With HSE06, we obtain for Ni2AlP (#14) (remark: doubtful: it includes the strain energy of another functional's geometry) a formation energy from the elements of -0.6 eV/atom.
Calculations on Ru2CoCuAl2 (#123) with HSE06 (remark: doubtful: it includes the strain energy of another functional's geometry) yield a formation energy from the elements of -0.2 eV/atom.
With HSE06, we obtain for MgZn4O5 (#71) a formation energy from the elements of -1.7 eV/atom.
With r2SCAN, we obtain for Ti6Ir5 (Cmmm) a formation energy from the elements of -0.8 eV/atom.
Calculations on In3LaY2Ga3 (#38) with PBEsol yield a formation energy from the elements of -0.6 eV/atom.
Calculations on HfZrTiNi (I4/mmm) with PET-OMat-S (machine-learned potential) yield a formation energy from the elements of -0.2 eV/atom.
With r²SCAN+rVV10, we obtain for keatite (SiO2) (P43212) (remark: doubtful: it relaxed to a cell whose proportions differ from the given one's by over 8%) a formation energy from the elements of -3.0 eV/atom. Experiment gives SiO2 (alpha, P3121) a formation enthalpy of -910.94 kJ/mol (298 K).
With AM05, we obtain for La8PdSn2 (#12) (remark: doubtful: it includes the strain energy of another functional's geometry) a formation energy from the elements of -0.4 eV/atom.
Calculations on A15 Nb3Te with PET-OMAD-S (machine-learned potential) yield a formation energy from the elements of -0.2 eV/atom.
With r2SCAN, we obtain for Rh4P4Se3S (#146) a formation energy from the elements of -0.8 eV/atom.
With PBEsol, we obtain for ScHf4N4 (#87) a formation energy from the elements of -1.8 eV/atom.
Calculations on MgAg3Ga3 (#166) with HSE06 (remark: doubtful: it includes the strain energy of another functional's geometry) yield a formation energy from the elements of 0.0 eV/atom.